DFT results

| Compound | Case | Functional | Remark | Isotropic ⁶⁹Ga hyperfine coupling a [MHz] | Axial ⁶⁹Ga hyperfine coupling b (A∥ = a + 2b) [MHz] |
|---|---|---|---|---|---|
| GaN | pair made of substitutional iron on the gallium site and lithium in an interstitial position (Fe_Ga–Li_i), charge +1, spin 5/2, about Cs symmetry, nucleus: Ga with 4 N at 1.94 to 1.95 Å, 3.2 Å from the atom with the most spin, mean of 2 alike | HSE06 | the isotropic part lacks core polarization | 6.29 | 0.97 |